Calculated properties

the reaction Rh(C2H4)2(acac)* → Rh(CH3C(O)CHC(CH2)O)(C2H4)2* + H* on Rh(211) precovered with 5.6 CH3 per nm² (1.78 nm² cell, acac: acetylacetonate) was studied in RPBE//rev-vdW-DF2 (remark: it binds differently on the clean surface), where its change in apparent activation energy relative to the clean surface, both measured from the gas phase equals 3.43 eV. β-phase Ga2O3 (C2/m) at a doping level of 1.6×10²¹ cm⁻³ (As substituting for 4.17% of the Ga atoms) (charge-neutral periodic doping, site bonded to 6 oxygen atoms, cell fixed to the undoped r2SCAN lattice, dopant site symmetry m, no spin-orbit interaction) was studied in TASK on r2SCAN geometries (remark: not checked against measurements; another form is close in energy, and other methods may prefer it; the conduction band edge is ill-defined), where its dopant-induced shift of the lowest CBM sublevel equals -2.377 eV, its unfolding weight of the lowest-energy CBM sublevel equals 18 %, its energy of the second-lowest split conduction-band-edge level in the doped crystal relative to the undoped edge equals 0.323 eV and its spectral weight of the second-lowest level of the split conduction band edge equals 80 %. H3PO4 attack on a SiF3-OSi(OH)3 cluster representing SiO2 with Si–O bond rupture in aqueous medium (2 added explicit waters, c(etchant) = 1 mol/L, along the associative path) was studied in ωB97M-V/C-PCM//B3LYP-D4 (remark: this method missed its lab check; the vibrations don't confirm a saddle), where its Gibbs free energy of the fourth transition state (Si-O bond cleavage) relative to the separated reactants at 25 °C equals 51.9 kJ/mol. Within r2SCAN on HSE06 geometries, a Pt(Si) center in 4H-SiC (P63mc) (4H polytype, charge 0, spin 1, on the hexagonal site of Si, about Cs symmetry, nucleus: Pt with 4 C at 2.03 to 2.09 Å, part of the defect and with the most spin) (remark: the ground state is unsure) is found to have a net spin within the atom's Voronoi cell of 0.640 electrons. Within r2SCAN, a Ga atom (bonded to 4 O; 2.92 Å from the defect) at an O vacancy holding two H (charge 0; as two H on metals; the missing O was bonded to 2 In, 1 Ga and 1 Zn; nearest metals In at 2.0 Å, In at 2.2 Å, Ga at 2.3 Å, Zn at 2.8 Å and Ga at 3.3 Å) in non-crystalline In–Ga–Zn oxide with [In]:[Ga]:[Zn] = 3:1:2 (remark: not checked against measurements; a learned potential made the glass; includes a lasting rearrangement of the glass; with the core hole its sign may differ) is found to have an initial-state contribution to the Ga 1s binding energy shift from the average over Ga atoms in the defect-free film of 0.08 eV and an initial-state contribution to the Ga 1s binding energy shift, referenced to the same atom with no defect present of -0.04 eV. C2H4 on GaN(0001), top Ga atoms three-quarters NH2-terminated and one-quarter NH3-terminated (undissociated, 0.95 molecules/nm²) was studied in r2SCAN+rVV10 (remark: the slab has an unscreened polarization field), where its energy cost of deforming the surface to its adsorbed geometry equals 0.00 eV, its E_def(adsorbate) equals 0.00 eV, its interaction energy of the strained adsorbate and surface in the distortion/interaction analysis equals -0.24 eV, its nonlocal correlation contribution to the adsorption energy (dispersion) equals -0.13 eV, its zero-point vibrational energy difference upon adsorption equals 0.02 eV and its ω_max of the adsorbate (harmonic) equals 3218 1/cm. Nb(i) migration in IrSi (Pnma) (c > a > b) was studied in r2SCAN, where its Bader atomic charge of niobium in the transition-state configuration equals 1.48 e, its m_Nb at the TS equals 0 μ_B, its transition-state relaxation volume equals 24.4 Å3, its shortest Nb-Ir interatomic distance at the saddle point equals 2.42 Å and its shortest Nb-Si interatomic distance at the saddle point equals 2.48 Å. Within PBEsol ΔSCF on r2SCAN+rVV10 geometries, a C atom (in C12H33HfN4; bonded to 3 H and C; one of 4 alike) of reacted Hf(NEtMe)4 (turned into C12H33HfN4 (with H from the slab, on O)) on Si3N4(0001) (β phase, OH: 6.0 nm⁻², NH: 6.0 nm⁻²) (surface coverage 0.67 nm⁻²) (remark: not checked against measurements; the surface is metastable, as it has a lower form; other products may be lower) is found to have a ΔBE(C 1s) vs. C bonded to 3 H and 1 C in Hf(NEtMe)4(g) of 0.31 eV. An As(Mo) center in 3R-MoS2 (R3m) was studied in HSE06 (remark: this method missed its lab check), where its lowest value of q among the stable charge states equals -1 e. the decomposition of SiH3CH3* to SiH2CH3* + H* over silicon-terminated C54 TiSi2(111) with additional preadsorbed silicon (8.8 atoms/nm²) (supercell area of 1.36 nm²) was studied in harmonic transition-state theory on RPBE//rev-vdW-DF2, where its base-10 logarithm of the per-site reverse rate constant in s⁻¹ at 300 °C and unit coverages equals -0.2 and its log10 of the reactive sticking probability at 300 °C equals -13.0. Within r2SCAN ΔSCF on HSE06 geometries, an Al atom (bonded to 4 N at 1.85 to 2.13 Å; 2.0 Å from the defect's centre; 3.3 Å into the Al0.25Ga0.75N from the interface at the Ga face (0001) of GaN) at interstitial H (charge +1; 5.3 Å into the Al0.25Ga0.75N from the interface at the Ga face (0001) of GaN) in a stack of Al0.25Ga0.75N grown pseudomorphically on GaN(0001) (remark: atoms' shifts narrowly missed their lab check; one small model of the interface; the alloy is an ordered stand-in; the frozen core made Al's shifts 12% off in test molecules) is found to have an Al 2p binding energy shift with respect to the same atom without the defect of 0.93 eV. An F atom (bonded to Ti of the surface; F-surface Ti 1.95 Å) of reacted NF3 (split into NO (with O from the slab, with no bond to the surface) and 3 × F (on Ti)) on bare anatase TiO2(101) (coverage 0.86 per nm²) was studied in PBEsol ΔSCF on r2SCAN+rVV10 geometries (remark: not checked against measurements; other products may be lower; less sure, as electrons probably drifted into a level that the hole pulls down), where its F 1s binding energy shift relative to F bonded to N in gas-phase NF3 equals -4.97 eV. A Ga atom (with a share of the trapped electrons; neighbours O at 1.85, 1.93 and 1.94 Å; nearest metal Zn at 2.40 Å; 1.7 Å from the defect) at an O vacancy holding one H (charge -1; as H on metal; the missing O was bonded to 1 In, 1 Ga and 1 Zn; nearest metals Ga at 1.7 Å, Zn at 1.7 Å, In at 2.4 Å, Ga at 2.6 Å and In at 2.9 Å) in amorphous InGaZnO4 was studied in r2SCAN ΔSCF (remark: not checked against measurements; a learned potential made the glass; it may ionize in a larger cell; metals trap two of the electrons, and in HSE06 such forms are almost never as stable as charge +1; without the cell's charged background, about 0.2 eV higher per unit of positive charge), where its Ga 2p core-level shift (CLS) from the mean Ga binding energy in the pristine film equals -1.14 eV. Within r2SCAN with a full core hole, an O atom (neighbours Zn at 1.91 Å (which has 4 O), Zn at 1.92 Å (4 O), Zn at 2.06 Å (4 O), Zn at 2.08 Å (5 O)) in Ga-Zn-O in the amorphous phase (Ga:Zn at. ratio 1:5) (pristine structure from quench run 5, 1 eV line broadening, absolute energy scale set by the measured peak of ZnO) (remark: such values missed their lab check; a learned potential made the glass) is found to have an O K-edge absorption threshold (taken at a cross-section of 0.25 Mb) of 531.89 eV, a spectral centroid Ec of the oxygen K-edge absorption in the range 528 to 548 eV of 538.56 eV, an O K-edge XAS peak position (1st of 2 peaks) of 537.0 eV and an E_peak (O K-edge XAS, 2nd of 2 peaks) of 539.3 eV. Within RPBE on r2SCAN geometries, a Mg(i) center in Ta5N6 (P63/mcm) (remark: not checked against measurements) is found to have an E_sol(Mg) vs. bulk Mg of 0.18 eV. Within r2SCAN+rVV10, a C atom (in C8H26HfN4; bonded to 3 H and N; C-N 1.45 Å; one of 7 alike) of reacted Hf(NMe2)4 (turned into C8H26HfN4 (with H2 from the slab, on O)) on a-Ta2O5 functionalized with OH at 4.7 groups/nm² (surface coverage 0.79 nm⁻²) (remark: one small patch, and a learned potential made the glass; the surface is metastable, as it has a lower form; other products may be lower) is found to have a shortest C-H bond distance of 1.09 Å, a longest C–H bond length of 1.10 Å and a vertical position with respect to the top non-H surface atom prior to adsorption of 3.1 Å. Within transition-state theory with Eckart tunneling on ωB97M-V//ωB97X-D3(BJ), the gas-phase reaction Al(CH3)(NH2)Cl + NH3 → Al(NH2)2Cl + CH4 (remark: this method missed its lab check on rates) is found to have a base-10 logarithm of the high-pressure-limit probability of reaction per collision at 100 °C of -9.0, a base-10 logarithm of the high-pressure-limit probability of reaction per collision at 200 °C of -8.1, a base-10 logarithm of the high-pressure-limit probability of reaction per collision at 300 °C of -7.4 and a base-10 logarithm of the high-pressure-limit probability of reaction per collision at 400 °C of -6.9. Within PBEsol with a finer k-mesh on r2SCAN+rVV10 geometries, a shorted metal-ferroelectric-metal structure of Pca2_1 Hf0.5Zr0.5O2(001) with Ti-terminated TiN(111) as top and bottom electrodes (8 cation planes thick, ordered alloy, rock-salt TiN strained to fit the film, abrupt single-domain model, polarization counted from cubic fluorite, with 1/6 O added for each outermost cation at its top interface, at the top electrode) (remark: the same calculation in r2SCAN+rVV10 missed its lab check; sensitive to spin; includes any change in the interface's bonding) is found to have an electron barrier change ΔΦn upon polarization switching (away from the electrode minus toward it) of 0.11 eV. Within r2SCAN+rVV10, a shorted capacitor of polar (Pca21) ZrO2 (001) between Co-ended CoSi2(001) electrodes (8 cation planes thick, fluorite-type CoSi2 strained to fit the film, abrupt single-domain model, polarization counted from cubic fluorite, polarized from bottom to top, with one O moved from the film's outermost layer into the electrode at the top interface, one per 53 Å², neutral cell, planes counted from the interface that the polarization points away from) (remark: not checked against measurements) is found to have an energy shift of the bands in cation layer 1 upon defect formation (EF set to zero) of -0.06 eV, an energy shift of the bands in cation layer 2 upon defect formation (EF set to zero) of -0.09 eV, an energy shift of the bands in cation layer 3 upon defect formation (EF set to zero) of -0.12 eV, an energy shift of the bands in cation layer 4 upon defect formation (EF set to zero) of -0.16 eV, an energy shift of the bands in cation layer 5 upon defect formation (EF set to zero) of -0.19 eV and an energy shift of the bands in cation layer 6 upon defect formation (EF set to zero) of -0.20 eV. The Si(Hf)-V(O) associate in ordered Hf0.5Zr0.5O2 (Pc) (2Hf+1Zr-coordinated O site (mean 2.11 Å), net spin polarization 0 μB in the +2 charge state and 1 μB in the +1 charge state) was studied in DD-r2SCAN (remark: one charge is never the lowest (negative U); the host also self-traps holes; such values missed their lab check), where its PL FWHM (0 K, hole capture, initial charge +1) equals 0.51 eV. Within CCSD(T) with measured sublimation enthalpies, the reaction 1/2 [Cu(Me-amd)]2(g) + 1/2 CH3CH2OH(g) → Cu(s) + HMe-amd(g) + 1/2 CH3CHO(g) (HMe-amd: N,N'-dimethylacetamidine, Me-amd: N,N'-dimethylacetamidinate) is found to have an enthalpy of reaction at 298 K of 0.19 eV. An As(In) center in ordered In0.5Al0.5P (P-4m2) was studied in DD-RSH-CAM (remark: a charge may not be stable), where its lowest value of q among the stable charge states equals -2 e. A C atom (bonded to H and 3 F) of intact adsorbed CHF3 on clean monoclinic HfO2(001) slab (surface coverage 0.95 nm⁻²) was studied in r2SCAN ΔSCF on r2SCAN+rVV10 geometries (remark: its lab check passed, but had no case like this; the surface is metastable, as it has a lower form; a bond of the surface opens; less sure, as electrons probably drifted into a level that the hole pulls down), where its C 1s core-level binding energy (CLBE, from the surface's pre-adsorption vacuum level, aligned to one measured peak) equals 299.13 eV. An ordered monolayer of the thiol C8H18S (R-SH → RS* + ½ H2, R = octyl) on pristine (110) face of NiAl was studied in optB88-vdW on rev-vdW-DF2 geometries (remark: not checked against measurements; a small difference, which magnifies errors), where its incremental reaction energy per added molecule (3.46 → 4.33 nm⁻², negative if exothermic) equals -1.9 eV.